Calculated properties

r²SCAN predicts that the (10-10) surface of hexagonal ReB2 in P63/mmc (7.6 Å film) (remark: doubtful: it includes the strain energy of another functional's geometry) has a surface energy of 3.35 J/m².
PET-OMat-S (machine-learned potential) predicts that the (110) surface of rocksalt TiC in Fm-3m, cubic (12.3 Å film) has a surface energy of 3.34 J/m². Experiment gives TiC (Fm-3m) a mean surface energy of 1.19 J/m² (polycrystal).
PET-OMat-S (machine-learned potential) predicts that the (100) surface of YSc3In2N6 in C2/m (14.6 Å film) has a surface energy of 1.97 J/m².
GGA-PBEsol gives the (110) surface of TiCrN2 in P4/mmm (8.3 Å film) a surface energy of 1.39 J/m².
MACE-MPA-0 (machine-learned potential) gives the (010) surface of Na2CuF4 in P2_1/c, monoclinic (9.2 Å film) a surface energy of 0.51 J/m².
r²SCAN predicts that the (11-20) surface of Be in P63/mmc (6.8 Å film) (remark: doubtful: it includes the strain energy of another functional's geometry) has a surface energy of 2.15 J/m². In experiments on Be (hcp, P63/mmc), the mean surface energy is 1 J/m².
PET-OMat-S (machine-learned potential) predicts that the (110) surface of Fe3Co2Ni in P4/mmm, tetragonal (8.1 Å film) has a surface energy of 2.08 J/m².
GGA-PBE predicts that the (0001) surface of β-Sn3N4 in P6_3/m, hexagonal (3.4 Å film) (remark: doubtful: it includes the strain energy of another functional's geometry) has a surface energy of 0.92 J/m².